Within r2SCAN, a self-localized hole in orthorhombic NaTa3O8 (space group Ibam, #72) is found to have a polaron stabilization energy of 0.47 eV, an energy level above the valence band maximum of 1.79 eV, an energy cost of the lattice distortion of 1.32 eV and a migration barrier of 0.25 eV.